DFT results

With r²SCAN+rVV10, we obtain for Al₂HgMg₄Te₈ (I4̄m2) a hole mass in the heaviest direction of 1.79 mₑ, a holes' distance to the next band at their edge of 0.12 eV, a holes' least distance to the next band, among the states near their edge of 0.00 eV and a distance from the holes' edge to the other spin's of 0.00 eV.